Calculated properties

Calculations on Ga-site Mg in luzonite-type In0.25Ga0.75As with r²SCAN+rVV10 with HSE06 band edges yield a (-1/0) defect level above the top of the valence band of 0.03 eV and a (-1/0) defect level below the bottom of the conduction band of 0.97 eV.